Calculated properties

Q: What does HSE06 on r2SCAN geometries give for an In atom (bonded to 6 O; 2.56 Å from the defect) at interstitial H (charge -1; as a hydroxyl; nearest metals Zn at 2.2 Å, In at 2.6 Å, Ga at 2.6 Å, In at 2.7 Å and In at 2.8 Å) in non-crystalline InGaZnO4 formed by cooling at 3 kelvin per picosecond (remark: such values missed their lab check, which had only other elements; a learned potential made the glass; metals trap two of the electrons, and in HSE06 such forms are almost never as stable as charge +1; includes a lasting rearrangement of the glass)?
A: The quadrupole coupling C_Q of ¹¹⁵In is 64 MHz.